* Fe4CoNi3Pt4 (Imm2): MACE-MPA-0 (machine-learned potential) formation energy -0.12 eV per atom
* tetragonal VGeO4 (I41md): PBEsol magnetic moment 0.17 μB per atom
* tetragonal InMg2NaSe4(100) surface (I-42m), 9.4 Å thick film: PBEsol+D3 ionization energy 5.23 eV
* rhombohedral Mn3VTe8 (R-3m), sheet, 2-layer slab: HISS (remark: doubtful: this k-mesh is coarse for a metal) work function 5.36 eV
* RuRhNi2 (I-4m2): PET-OMat-S (machine-learned potential) (remark: without LO-TO splitting) highest zone-center phonon 253 cm⁻¹
* trigonal ordered Hg0.25Zn0.75Se0.25Te0.75 (P3m1), Bi substitutional on Te (next to 1 Hg and 3 Zn), 1 out of 12: LDA (remark: doubtful: it includes the strain energy of another functional's geometry) substitution energy 1.43 eV
* MnB (Cmcm), Fe substituting for Mn, 1 in 12: HSE06 (remark: doubtful) substitution energy -0.21 eV
* Mg3ZnO4 (Imm2), (100) surface, 5.2 Å film: mBEEF electron affinity 2.69 eV
* monoclinic Nb2TiC2 (C2/c): HSE06 density of states within about 0.2 eV of the Fermi level 0.497 states/eV per atom
* rhombohedral VAg3SSe3 (R3m): HSE06 calculated widest gap near the Fermi level 1.588 eV, calculated gap between filled and empty levels 1.588 eV
* cubic Cu3Ru4O12 (Im-3), N substitutional on O, 1 out of 24: HISS+SOC density of states within about 0.4 eV of the Fermi level 0.096 states/eV per atom
* tetragonal Ni5Pt3(110) surface (P4/mmm), 5.6 Å thick film: HSE06 (remark: doubtful: it includes the strain energy of another functional's geometry) surface energy 1.69 J/m²
* monoclinic BiHfSr2O6(010) surface (P21/c), 6.0 Å thick film: r2SCAN (remark: doubtful: a missing or small moment may come from starting with too little spin, or none) density of states within about 0.2 eV of the Fermi level 0.383 states/eV per atom
* hexagonal NiMg2Si(11-20) surface (P63/mmc), 4.1 Å thick film: r2SCAN density of states within about 0.2 eV of the Fermi level 0.478 states/eV per atom
* Mg5Au3 (P63/mcm), Cd substituting for Mg (8-fold site), 1 in 20: r2SCAN substitution energy 0.40 eV
* monoclinic ordered TiBr0.5Cl1.5I (Pm): LDA (remark: doubtful: it includes the strain energy of another functional's geometry) energy of mixing from TiBr2I and TiCl2I in the Cmcm structure 1.579 meV/atom
* Ta5Pd (Cmmm), (100) surface, 9.2 Å film: r2SCAN surface energy 2.41 J/m²
* tetragonal Ni4PdPt3(110) surface (P4mm), 7.6 Å thick film: EAM (force field) surface energy 2.24 J/m²
* tetragonal IrHf2Si2 (P4/mbm): HSE06 density of states within about 0.2 eV of the Fermi level 0.286 states/eV per atom
* monoclinic HgBa2PSb(010) surface (P21/m), 11.7 Å thick film: PBEsol ionization energy 3.72 eV
* tetragonal PtLa2N2(110) surface (I4/mmm), 10.5 Å thick film: HSE06 (remark: doubtful: it includes the strain energy of another functional's geometry) surface energy 0.75 J/m²
* cubic cadmium(II) oxide (CdO) (Pm-3n), (001) face, 11.4 Å thick film: PBEsol work function 5.53 eV
* FeRhPdZn (F-43m): MACE-MPA-0 (machine-learned potential) shear modulus (Hill average) 38.89 GPa, Young's modulus (Hill average) 108.9 GPa, elastic constant C11 193.5 GPa, elastic constant C12 177.5 GPa, elastic constant C44 94.61 GPa, Poisson's ratio (Hill average) 0.401
* In2Al3Sb5 (I-4m2), (100) surface, 4.5 Å film: PBEsol electron affinity 3.94 eV